Computed values

Q: What does r2SCAN+rVV10 give for the band of the Si-O stretch of OH bonded to Si (the 3rd highest in wavenumber of 3 such; one mode per cell) at the reacting site before the step O-H* + O-SiMe2(NMe2)* → (O)2SiMe2* + HNMe2 (earlier: SiMe2(NMe2)2 binds at O-H and loses NMe2 as HNMe2) on SiO2 (amorphous, surface OH: 4.1 nm⁻²) (1.5 nm² cell) (remark: not checked against measurements; one small patch, and a learned potential made the glass)?
A: The out-of-plane IR intensity per cell is 8.2 km/mol.

Q: What does RPBE//rev-vdW-DF2 give for SiH3I(ads) → SiH2I(ads) + H(ads) on NiSi(010) (Ni/Si termination, b < a < c) (remark: not checked against measurements)?
A: The reaction energy at infinite separation of the adsorbed species is -0.52 eV.

Q: What does HSE06 at r2SCAN's lattice give for an yttrium-for-germanium substitution adjacent to a phosphorus-for-germanium substitution (YGe–PGe) in hexagonal germanium oxide (charge 0, C1 symmetry, local vibrational mode: the 2nd highest of 9, mainly a stretch of O-P) (remark: its lab check passed, but had no case like this)?
A: The wave number within the harmonic approximation is 1106 cm^-1.

Q: What does G0W0@ωB97X-D3(BJ)//ωB97X-D3(BJ) give for gaseous AlH(OH) (name: hydrido(hydroxo)aluminium) (remark: not checked against measurements)?
A: The IE of occupied level 1, numbered from the top with degenerate levels merged is 8.2 eV, the IE of occupied level 2, numbered from the top with degenerate levels merged is 12.1 eV, the IE of occupied level 3, numbered from the top with degenerate levels merged is 12.3 eV, the IE of occupied level 4, numbered from the top with degenerate levels merged is 12.8 eV, the IE of occupied level 5, numbered from the top with degenerate levels merged is 12.9 eV and the IE of occupied level 6, numbered from the top with degenerate levels merged is 13.5 eV.

Q: What does HSE06+D3(BJ) give for an O vacancy near the interface of amorphous HfO2 on monolayer WSe2 (2.5 Å into the amorphous HfO2 from interface 1, at a site bonded to 3 Hf, Fermi level at the VBM of monolayer WSe2, against O2 molecules) (remark: one site in one model; not checked against measurements)?
A: The defect formation energy in charge state +1 is 4.92 eV and the defect formation energy in charge state 0 is 6.47 eV.

Q: What does RPBE give for Hf_1 on Mg(0001) (remark: the same calculation in r2SCAN+rVV10 missed its lab check on metal adatoms; the adatom is partly embedded, or the surface buckles under it)?
A: The Eb of the adatom relative to the free atom (negative = bound) is -2.183 eV.

Q: What does r2SCAN give for an O atom (neighbours Ga at 1.88 Å (which has 4 O), Ga at 1.88 Å (4 O), In at 2.37 Å (5 O), In at 2.48 Å (6 O); 2.46 Å from the defect) at interstitial H (charge -1; as H on metal; nearest metals In at 1.8 Å, Ga at 2.2 Å, Zn at 2.6 Å, Zn at 2.7 Å and Ga at 2.9 Å) in amorphous InGaZnO_x (In/Ga/Zn molar ratio 5/1/6) (remark: such values missed their lab check; a learned potential made the glass; usually not the lowest form at this charge)?
A: The ¹⁷O quadrupolar coupling constant C_Q is -3.30 MHz and the EFG asymmetry parameter η is 0.85.

Task: estimate the r2SCAN result for tetragonal Ru2Al3 intermetallic (I4/mmm, no. 139) (Os2Al3-type structure, in tension along [110], other stresses relaxed).
Answer: minimum acoustic wave modulus ρv_min² (7.5% strain in tension) 40.7 GPa

Q: What does rev-vdW-DF2 give for AbC CaB-stacked PtSSe on ZrS2, with PtSSe ordered S-Pt-Se from the bottom (sites lettered from the bottom, anions in capitals, strained to a common lattice) (remark: not checked against measurements; sensitive to the choice of valence shells)?
A: The relative energy with respect to AbC AbC stacking is 102.07 meV per unit cell and the distance from the top atomic plane of the lower layer to the bottom atomic plane of the upper layer is 3.496 Å.

Task: estimate the PBE0-D3(BJ)/SMD//B3LYP-D4 result for the breaking of the Ti-O bond in a cluster model of TiO2, Ti(OH)3-OTi(OH)3, on reaction with F⁻ in the aqueous phase (2 further explicit waters, etchant at 1 mol/L, a path on which the metal first binds the new group) (remark: this method missed its lab check; the metal has fewer neighbors than in many solids, so may react far more easily than its film; the metal may hold too few waters; ωB97M-V's barriers on metals are below measured ones; forms with a further bridge, which can be much lower, were left out).
Answer: activation free energy at 25 °C (largest rise from the reactants or any earlier minimum) 37.8 kJ mol⁻¹ and log10 of the Eyring rate constant per bond (s⁻¹) at 25 °C and 1 M etchant 6.2

Task: estimate the HISS result for interstitial H near the interfaces of ZrO2 over SiO2 on Si(001) (1.0 Å into the amorphous ZrO2 from interface 3, the second interface of SiO2 with ZrO2, bonded to 1 O at charge +1, bonded to 2 Zr at charge -1) (remark: one site in one model; shallow levels aren't counted; its depth differs with its charge).
Answer: stable charge state q for EF = EV (Si) 1 e and stable charge state with the Fermi level at the conduction band minimum of Si -1 e

Task: estimate the HSE06 on r2SCAN geometries result for nickel interstitial at the In-core 90-degree Shockley partial in cubic indium(III) phosphide (InP) (F-43m, no. 216) (Burgers vector 1/6⟨112⟩, line along ⟨110⟩, glide plane (111), core structure: glide set, with the double-period reconstruction, one defect per 16.7 Å of line) (remark: the same calculation in r2SCAN missed its lab check in Si; the clean core has a lower form, which was corrected for; includes the potential of a charged line, which depends on the cell).
Answer: defect–dislocation binding energy for q = +1, positive for attraction 0.99 eV